ferroelectric orthorhombic HfO<sub>2</sub>, chromium interstitial, in the lowest form on its migration path by r²SCAN (remark: the supercell may bias an open shell's anisotropy; not checked against measurements) → lowest of the three principal elastic dipole components, charge +3, Fermi level pinned to the VBM (positive = lattice dilation) 15.7 eV, middle eigenvalue of the elastic dipole tensor, charge state +3, E<sub>F</sub> at the valence band maximum (positive for lattice expansion) 21.0 eV, highest elastic dipole principal value for the defect with charge +3, Fermi level at the top of the valence band (expansion positive) 42.7 eV
B20 CoSi (P213), Sb on Co's site by RPBE (remark: not checked against measurements) → minimum principal component of the elastic dipole tensor (positive = expansive) 20.9 eV, intermediate eigenvalue of the elastic dipole tensor (positive for lattice expansion) 20.9 eV, largest principal value of the elastic dipole tensor (positive for lattice expansion) 25.1 eV
monoclinic ZrO<sub>2</sub> (P2<sub>1</sub>/c, No. 14), complex of interstitial oxygen and interstitial oxygen, in its lowest form at each charge by DD-r²SCAN (remark: the supercell may bias an open shell's anisotropy; not checked against measurements) → lowest of the three principal elastic dipole components, charge +1, Fermi level pinned to the VBM (positive = lattice dilation) 6.0 eV, middle eigenvalue of the elastic dipole tensor, charge state +1, E<sub>F</sub> at the valence band maximum (positive for lattice expansion) 13.7 eV, highest elastic dipole principal value for the defect with charge +1, Fermi level at the top of the valence band (expansion positive) 15.6 eV
beta-Ga<sub>2</sub>O<sub>3</sub> (C2/m, No. 12), complex of a titanium dopant on a gallium site and interstitial oxygen, in its lowest form at each charge by HSE06 (remark: not checked against measurements) → lowest of the three principal elastic dipole components, charge -1, Fermi level pinned to the VBM (positive = lattice dilation) 9.5 eV, middle eigenvalue of the elastic dipole tensor, charge state -1, E<sub>F</sub> at the valence band maximum (positive for lattice expansion) 16.4 eV, highest elastic dipole principal value for the defect with charge -1, Fermi level at the top of the valence band (expansion positive) 16.6 eV
3C-SiC, manganese dopant on a silicon site, in its lowest form at each charge by DD-r²SCAN (remark: not checked against measurements) → lowest principal value of the force dipole tensor at defect charge q = 0 (positive when it dilates the crystal) 2.1 eV, median of the three elastic dipole tensor eigenvalues for the defect with charge 0 (positive when the crystal tends to expand) 2.1 eV, largest principal value of the elastic dipole tensor in charge state 0 (positive for lattice expansion) 9.6 eV
quartz (SiO<sub>2</sub>) (P3<sub>2</sub>21, No. 154), complex of the fluorine interstitial and the hydrogen interstitial, in its lowest form at each charge by HSE06 (remark: the pair may not be bound; not checked against measurements) → lowest of the three principal elastic dipole components, charge -2, Fermi level pinned to the VBM (positive = lattice dilation) 0.5 eV, middle eigenvalue of the elastic dipole tensor, charge state -2, E<sub>F</sub> at the valence band maximum (positive for lattice expansion) 2.0 eV, highest elastic dipole principal value for the defect with charge -2, Fermi level at the top of the valence band (expansion positive) 12.2 eV
HfZrO<sub>4</sub> (Pc, No. 7), beryllium interstitial, an ordered alloy, in the lowest form on its migration path by HSE06 (remark: a rival form or path lies close; not checked against measurements) → lowest of the three principal elastic dipole components, charge +2, Fermi level pinned to the VBM (positive = lattice dilation) -4.0 eV, middle eigenvalue of the elastic dipole tensor, charge state +2, E<sub>F</sub> at the valence band maximum (positive for lattice expansion) 5.6 eV, highest elastic dipole principal value for the defect with charge +2, Fermi level at the top of the valence band (expansion positive) 15.2 eV
bixbyite In<sub>2</sub>O<sub>3</sub> (Ia-3, No. 206), yttrium dopant on an indium site, in its lowest form at each charge by HSE06 (remark: the supercell may bias an open shell's anisotropy; not checked against measurements) → lowest of the three principal elastic dipole components, charge +1, Fermi level pinned to the VBM (positive = lattice dilation) 2.1 eV, middle eigenvalue of the elastic dipole tensor, charge state +1, E<sub>F</sub> at the valence band maximum (positive for lattice expansion) 7.7 eV, highest elastic dipole principal value for the defect with charge +1, Fermi level at the top of the valence band (expansion positive) 9.6 eV
ZnO, magnesium interstitial, in the lowest form on its migration path by r²SCAN (remark: a rival form or path lies close; not checked against measurements) → lowest of the three principal elastic dipole components, charge +2, Fermi level pinned to the VBM (positive = lattice dilation) 8.1 eV, middle eigenvalue of the elastic dipole tensor, charge state +2, E<sub>F</sub> at the valence band maximum (positive for lattice expansion) 12.9 eV, highest elastic dipole principal value for the defect with charge +2, Fermi level at the top of the valence band (expansion positive) 12.9 eV
alpha-Al<sub>2</sub>O<sub>3</sub>, complex of a chlorine dopant on an oxygen site and an oxygen monovacancy, in the lowest form on its migration path by PBEsol (remark: a rival form or path lies close; not checked against measurements) → lowest of the three principal elastic dipole components, charge +1, Fermi level pinned to the VBM (positive = lattice dilation) 7.4 eV, middle eigenvalue of the elastic dipole tensor, charge state +1, E<sub>F</sub> at the valence band maximum (positive for lattice expansion) 11.1 eV, highest elastic dipole principal value for the defect with charge +1, Fermi level at the top of the valence band (expansion positive) 23.6 eV
Si<sub>2</sub>N<sub>2</sub>O (Cmc2<sub>1</sub>, No. 36), antimony dopant on a silicon site, in its lowest form at each charge by HSE06 (remark: the supercell may bias an open shell's anisotropy; not checked against measurements) → lowest principal value of the force dipole tensor at defect charge q = 0 (positive when it dilates the crystal) 3.2 eV, median of the three elastic dipole tensor eigenvalues for the defect with charge 0 (positive when the crystal tends to expand) 9.1 eV, largest principal value of the elastic dipole tensor in charge state 0 (positive for lattice expansion) 19.0 eV
InGaZnO<sub>4</sub> (P2/m, No. 10), complex of an indium monovacancy and an oxygen monovacancy, with its cations ordered, in its lowest form at each charge by r²SCAN (remark: not checked against measurements) → lowest of the three principal elastic dipole components, charge -1, Fermi level pinned to the VBM (positive = lattice dilation) -3.5 eV, middle eigenvalue of the elastic dipole tensor, charge state -1, E<sub>F</sub> at the valence band maximum (positive for lattice expansion) 2.4 eV, highest elastic dipole principal value for the defect with charge -1, Fermi level at the top of the valence band (expansion positive) 4.1 eV